Crystal, System, Theory, Remark, Result
CH2CH(a) → CH2C(a) + H(a) on RuAl(110)-Al/Ru, -, RPBE//rev-vdW-DF2, -, "intrinsic activation energy of the surface step, from the adsorbed reactant 0.41 eV"
"O-transfer step from adsorbed HCOOH to the Rh(100) surface, HCOOH* → CHOH* + O*", -, RPBE//rev-vdW-DF2, -, "intrinsic activation energy of the surface step, from the adsorbed reactant 1.16 eV; transition-state energy relative to the gas-phase reactant 0.99 eV"
the reaction MoO2Cl2* → MoOCl2* + O* on Si-terminated tetragonal MoSi2(112) precovered with 4.0 N(CH3)2 per nm², 1.24 nm² cell, optB88-vdW//rev-vdW-DF2, the same calculation in rev-vdW-DF2 missed its lab check on clean surfaces' barriers; the surface itself rearranges; it may split as it lands, "intrinsic activation energy of the surface step, from the adsorbed reactant 0.27 eV"
NH3(ad) → NH2(ad) + H(ad) on Cp/Ir(111) (Cp precoverage 1.9 × 10¹⁴ cm⁻²), supercell area of 1.61 nm², RPBE//rev-vdW-DF2, the layer has a lower arrangement that the search missed, "intrinsic activation energy of the surface step, from the adsorbed reactant 1.20 eV"
N2H4* → 2 NH2* on C6H6-precovered Mo(110) (1.1 C6H6/nm²), supercell area of 1.75 nm², RPBE//rev-vdW-DF2, -, "intrinsic activation energy of the surface step, from the adsorbed reactant 0.36 eV; reverse reaction barrier with respect to separately adsorbed products 3.05 eV"
reaction Si3H8* → SiH3SiH2* + SiH3* on Si-terminated C54-TiSi2(111) precovered with 3.9 (Cp) per nm², supercell area of 1.82 nm², RPBE//rev-vdW-DF2, "it may split as it lands; the layer has a lower arrangement that the search missed; the saddle has no imaginary mode on a rigid slab; the layer rearranges into a higher form than its reference, and a lower one may exist; DFT didn't follow the whole path; the reactant is unbound in this method, so this means little", "intrinsic activation energy of the surface step, from the adsorbed reactant 3.56 eV"
splitting of Hf(HCl)(NH)Cl* into Hf(NH)Cl* + HCl* on the mixed hafnium/nitrogen-terminated HfN(100) surface, -, RPBE//rev-vdW-DF2, freeing the products takes more than this barrier; a reactant or product has no intact minimum; further bonds break past the saddle, "intrinsic activation energy of the surface step, from the adsorbed reactant 0.07 eV"
the reaction hfac* → CF2C(O)CHC(CF3)O* + F* on Al/Cu-terminated η2-CuAl(001) (axes b < c < a), hfac: hexafluoroacetylacetonate, RPBE//rev-vdW-DF2, -, "intrinsic activation energy of the surface step, from the adsorbed reactant 0.06 eV"
SiIN(C(CH3)(NCH3))(CH3)* → SiN(C(CH3)(NCH3))(CH3)* + I* on the Co/Si-terminated CoSi2(110) surface, -, r2SCAN+rVV10//rev-vdW-DF2, "the same calculation in rev-vdW-DF2 missed its lab check; the barrier may be too low, as DFT didn't follow the whole path", "intrinsic activation energy of the surface step, from the adsorbed reactant 0.31 eV"
reaction CoCp2* → Co(cyclo[CCHCHCHCH])(Cp)* + H* on Co/Si-terminated CoSi(100) precovered with 3.8 I per nm², supercell area of 1.56 nm², optB88-vdW//rev-vdW-DF2, the same calculation in rev-vdW-DF2 missed its lab check on clean surfaces' barriers; the search may have missed a lower arrangement of the layer, "intrinsic activation energy of the surface step, from the adsorbed reactant 0.37 eV; TS energy shift, covered minus clean surface, gas-referenced -0.80 eV"
reaction Si2H6* → SiH3SiH2* + H* on Si-terminated PtSi(011) (axes b < a < c) precovered with 4.4 PF3 per nm², supercell area of 1.58 nm², rev-vdW-DF2, "this method missed its lab check on clean surfaces' barriers; the layer rearranges into a lower form than its reference; the layer has a lower arrangement that the search missed; the barrier may be too high, as the path starts above the reactants' lowest state; counts from the reactant's rearranged layer; the top may be too high, as its layer is in a higher form than the reactant's; the search may have missed a lower arrangement of the layer", "intrinsic activation energy of the surface step, from the adsorbed reactant 1.36 eV"
the reaction CCHCHCHC* → CCHCHCC* + H* on Si-terminated Mo5Si3(110), -, r2SCAN+rVV10//rev-vdW-DF2, "the same calculation in rev-vdW-DF2 missed its lab check; the barrier may be too low, as DFT didn't follow the whole path; a much lower path may exist", "intrinsic activation energy of the surface step, from the adsorbed reactant 1.65 eV"
the reaction Ru(hfac)2(CO)2* → Ru(CF3C(O)CC(CF3)O)(hfac)(CO)2* + H* on Ru(0001) precovered with 23.9 B per nm², "1.59 nm² cell, hfac: hexafluoroacetylacetonate", r2SCAN+rVV10//rev-vdW-DF2, "the same calculation in rev-vdW-DF2 missed its lab check on clean surfaces' barriers; the barrier may be too high, as the path starts above the reactants' lowest state; the search may have missed a lower arrangement of the layer", "intrinsic activation energy of the surface step, from the adsorbed reactant 1.37 eV; transition-state energy relative to the gas-phase reactant 0.01 eV"
cleavage of RuO4* into RuO3* and O* on CsCl-structured RuSi(110) with Ru/Si termination and 12.3 preadsorbed O per nm², supercell area of 0.97 nm², r2SCAN+rVV10//rev-vdW-DF2, "the same calculation in rev-vdW-DF2 missed its lab check on clean surfaces' barriers; the surface itself rearranges; the layer rearranges into a higher form than its reference, and a lower one may exist; an adsorbed state may be short-lived; the layer has a lower arrangement that the search missed; the barrier may be too high, as the path starts above the reactants' lowest state; the search may have missed a lower arrangement of the layer; may include a further rebuilding of the surface; an earlier saddle may be higher", "intrinsic activation energy of the surface step, from the adsorbed reactant 0.86 eV"
the reaction SiH2(CH3)2* → SiH2CH3* + CH3* on Ni(111), -, rev-vdW-DF2, "this method missed its lab check; the path may rise further; it probably has a faster way to split; only an estimate, as no saddle converged; further bonds break past the saddle", "intrinsic activation energy of the surface step, from the adsorbed reactant 0.05 eV; transition-state energy relative to the gas-phase reactant -0.26 eV"
elementary reaction cyclo[CCHCHCHCH]_ads → cyclo[CCCHCHCH]_ads + H_ads over Al-terminated D023-type ZrAl3(110), -, optB88-vdW//rev-vdW-DF2, the same calculation in rev-vdW-DF2 missed its lab check, "intrinsic activation energy of the surface step, from the adsorbed reactant 1.06 eV"
the reaction Sc(cyclo[CCHCHCHCH])CpCl* → ScCpCl* + cyclo[CCHCHCHCH]* on Sc/Si-terminated ScSi(010) (axes c < a < b), -, rev-vdW-DF2, this method missed its lab check; the saddle has no imaginary mode on a rigid slab; DFT didn't follow the whole path, "intrinsic activation energy of the surface step, from the adsorbed reactant 1.24 eV"
reaction SiI3N(C(CH3)(NCH3))(CH3)* ⟶ Me-amd* + SiI3* on a NiSi(010) slab terminated by Ni and Si (cell axes ordered b < a < c), "Me-amd: N,N'-dimethylacetamidinate", r2SCAN+rVV10//rev-vdW-DF2, "the same calculation in rev-vdW-DF2 missed its lab check; a lower, chelated state may have been missed; the path may rise further; only an estimate, as no saddle converged; further bonds break past the saddle", "intrinsic activation energy of the surface step, from the adsorbed reactant 0.49 eV"
the reaction SiH3CH3* → CH3* + SiH3* on Si-terminated IrSi(011) (axes b < a < c) precovered with 8.9 CH3 per nm², 1.57 nm² cell, rev-vdW-DF2, "this method missed its lab check on clean surfaces' barriers; the layer rearranges into a lower form than its reference; the layer has a lower arrangement that the search missed; the barrier may be too high, as the path starts above the reactants' lowest state; counts from the reactant's rearranged layer; the top may be too high, as its layer is in a higher form than the reactant's; the barrier may be too low, as DFT didn't follow the whole path", "intrinsic activation energy of the surface step, from the adsorbed reactant 2.90 eV"
SiHI2–H bond-breaking step SiH2I2* → SiHI2* + H* on Si-terminated t-WSi2(112) with 9.6 CO nm⁻² preadsorbed, supercell area of 1.24 nm², optB88-vdW//rev-vdW-DF2, "the same calculation in rev-vdW-DF2 missed its lab check on clean surfaces' barriers; the surface itself rearranges; the layer rearranges into a lower form than its reference; an adsorbed state may be short-lived; the layer has a lower arrangement that the search missed; counts from the reactant's rearranged layer; the search may have missed a lower arrangement of the layer; may include a further rebuilding of the surface; the layer is metastable; only an estimate, as no saddle converged; the top lies below the separated reactants or products", "intrinsic activation energy of the surface step, from the adsorbed reactant 1.42 eV"
reaction Al(CH3)3* → Al(CH3)2* + CH3* on Al/Sc-terminated Al3Sc(111) precovered with 2.5 (MeCp) per nm², supercell area of 2.03 nm², rev-vdW-DF2, "this method missed its lab check on clean surfaces' barriers; the surface itself rearranges; the layer rearranges into a higher form than its reference, and a lower one may exist; may include a further rebuilding of the surface", "intrinsic activation energy of the surface step, from the adsorbed reactant 0.47 eV; reverse reaction barrier with respect to separately adsorbed products 0.52 eV"
Al(CH3)Cl* → Al(CH3)* + Cl* on Al/Cu-terminated θ-CuAl2(101), -, optB88-vdW//rev-vdW-DF2, the same calculation in rev-vdW-DF2 missed its lab check, "intrinsic activation energy of the surface step, from the adsorbed reactant 0.33 eV"
the reaction CF3* → CF2* + F* on Pt(111), -, optB88-vdW//rev-vdW-DF2, the same calculation in rev-vdW-DF2 missed its lab check, "intrinsic activation energy of the surface step, from the adsorbed reactant 0.82 eV"
reaction Ni(CH2CHCH2)(Cp)* → Ni(cyclo[CCHCHCHCH])(CH2CHCH2)* + H* on Ni-terminated δ-Ni2Si(100) (axes b < a < c) precovered with 1.9 CH2CHCH2 per nm², supercell area of 1.05 nm², r2SCAN+rVV10//rev-vdW-DF2, "the same calculation in rev-vdW-DF2 missed its lab check on clean surfaces' barriers; the layer rearranges into a higher form than its reference, and a lower one may exist; an adsorbate's ring lies on the surface, and has nearly left its metal; the barrier may be too high, as the path starts above the reactants' lowest state", "intrinsic activation energy of the surface step, from the adsorbed reactant 1.28 eV"
"O-transfer step from adsorbed CH3NC(CH3)O to the Cu(111) surface, CH3NC(CH3)O* → CH3CNCH3* + O*", -, optB88-vdW//rev-vdW-DF2, the same calculation in rev-vdW-DF2 missed its lab check, "intrinsic activation energy of the surface step, from the adsorbed reactant 1.84 eV"